We ran HSE06+D3 on a sheet of InSbS3 in C2/m (1 layer) and found that its ionization potential is 6.23 eV.
When CoNi$_{4}$ in #87 is calculated with PBEsol+DMFT, the largest lasting moment of a d shell in the paramagnet is 1.313 μB, the largest instantaneous moment of a d shell is 1.764 μB and the mass enhancement of the quasiparticles is 2.724.
We ran rVV10 on a sheet of ordered MgBr$_{0.5}$I$_{1.5}$ in #6 (2L) and found that its cleavage energy is 0.26 J/m².
We ran DFT-PBEsol on neutral V$_{F}$ (2-fold site) in AgNi$_{2}$GaF$_{8}$ in #65 (24-site supercell) and found that its calculated gap between filled and empty levels is 0.120 eV.